Simulation summary

Ca replacing Al adjacent to Zr replacing Al in α-alumina (minimum-energy configuration at every charge state) was studied in DFT-HSE06 (remark: the supercell may bias an open shell's anisotropy; not checked against measurements), where its strain derivative of the defect formation energy, dE_f/dε, for biaxial tension in the (001) plane, q = -1, EF at the VBM equals -865 meV/% and its strain coefficient of the formation energy for uniaxial stress along [100], tension positive, charge state q = -1, EF = VBM equals -303 meV/%.